First-principles data

According to rev-vdW-DF2, RuCl4(ads) on H-precovered Ru(0001) with an H areal density of 11.8 × 10^14 cm⁻² (1.02 nm² surface supercell) has a shortest ruthenium-ruthenium bond from adsorbate to surface of 2.34 Å, a smallest bond length between Cl of the adsorbate and Ru of the surface of 2.58 Å and a longest intra-adsorbate Ru-Cl bond length of 2.37 Å. At the one-shot HSE06 on r2SCAN+rVV10 orbitals and geometries level, a free-standing (010) film of 6 cation layers cut from polar orthorhombic (Pmn21) HfO2 (indexed on a 3.4 × 5.1 × 3.8 Å cell, with 1 H2O taken up on each face per 26 Å² cell) (remark: not checked against measurements) shows an excess energy over the bulk monoclinic (P21/c) polymorph and free H2O molecules at 0 K of 244.3 meV per cation and an E_rel of the parent crystal (reference: bulk monoclinic P21/c) of 136.2 meV per cation.